We ran N12 on Bi2CuPd9 in No. 123 and found that its density of electronic states g(E) within roughly 0.4 eV on either side of the Fermi level is 0.666 states/eV per atom. When Fe substituting for Cu (next to 8 Al, 4 Cu and 2 Ni) in PtNi2Cu3Al6 in Fmm2 (1 in 6) is calculated with PBEsol, the density of electronic states g(E) within roughly 0.4 eV on either side of the Fermi level is 0.356 states/eV per atom, the spin polarisation near the Fermi level is -8.43 %, the net μ_spin per cell is 0.787 μB and the highest spin moment of any atom is 0.804 μB. When a substitutional In impurity at the Ge site in CaCo2GeSi in No. 107 (20% In) is calculated with optB88-vdW, the density of electronic states g(E) within roughly 0.4 eV on either side of the Fermi level is 0.528 states/eV per atom. When a neutral Ca vacancy (7-fold site) in Ca3RhZn3 in P-1 (28-atom cell) is calculated with SG4, the density of electronic states g(E) within roughly 0.4 eV on either side of the Fermi level is 0.546 states/eV per atom. We ran AM05+SOC on Co3FeMnNi2Pt in No. 10 and found that its density of electronic states g(E) within roughly 0.4 eV on either side of the Fermi level is 1.190 states/eV per atom, its highest spin moment of any atom is 3.184 μB and its maximum absolute m_orb over all atomic sites is 0.079 μB. When C3Hf2Mo2Si in No. 156 is calculated with WC, the density of electronic states g(E) within roughly 0.4 eV on either side of the Fermi level is 0.433 states/eV per atom. We ran HSE06 on L12 Fe3Pt in No. 221 (remark: doubtful: the cells may be in different spin or electronic states, so their differences needn't come from the stated change) and found that its density of electronic states g(E) within roughly 0.4 eV on either side of the Fermi level is 0.637 states/eV per atom and its spin polarisation near the Fermi level is -71.73 %. We ran vdW-DF-C09 on Y substituting for Ca (next to 10 Ag and 8 Zn) in Ca2Ag5Zn5 in Pmmm (1 in 4) and found that its density of electronic states g(E) within roughly 0.4 eV on either side of the Fermi level is 0.445 states/eV per atom. When the neutral Al vacancy in Heusler AlCu2Hf in No. 225 (32-atom cell) is calculated with r2SCAN, the density of electronic states g(E) within roughly 0.4 eV on either side of the Fermi level is 0.301 states/eV per atom. When Al11Ti5 in No. 99 is calculated with optB88-vdW, the density of electronic states g(E) within roughly 0.4 eV on either side of the Fermi level is 0.458 states/eV per atom. When Hf2Ti3MoSi4 in Pm is calculated with SCAN, the density of electronic states g(E) within roughly 0.4 eV on either side of the Fermi level is 0.490 states/eV per atom. When Au substituting for Zn in Sc3ZnAl3Si2 in P-62m (16.7% Au) is calculated with r2SCAN+SOC, the density of electronic states g(E) within roughly 0.4 eV on either side of the Fermi level is 0.454 states/eV per atom. When a substitutional Cl impurity at the O site (next to 6 Cd) in ordered Cd0.8Hg0.2O in No. 12 (1 in 15) is calculated with optB88-vdW, the density of electronic states g(E) within roughly 0.4 eV on either side of the Fermi level is 0.047 states/eV per atom. When Ag substituting for Mg in MgFePd6 in P4/mmm (1 in 4) is calculated with HSE06, the density of electronic states g(E) within roughly 0.4 eV on either side of the Fermi level is 0.476 states/eV per atom, the spin polarisation near the Fermi level is -42.09 % and the highest spin moment of any atom is 3.833 μB. When a substitutional Sn impurity at the Ga site (next to 6 Cr, 4 Ga and 4 Mn) in Cr3Ga2Mn in No. 99 (1 in 8) is calculated with PBEsol, the density of electronic states g(E) within roughly 0.4 eV on either side of the Fermi level is 0.810 states/eV per atom. We ran PBEsol on a substitutional La impurity at the Ca site in Ca2RuZn3 in No. 166 (1 in 8) and found that its density of electronic states g(E) within roughly 0.4 eV on either side of the Fermi level is 0.541 states/eV per atom.